According to r²SCAN+U, the (100) surface of K2V3O8 fresnoite (top layer K, then O and VO) has a surface energy of 0.6 J/m².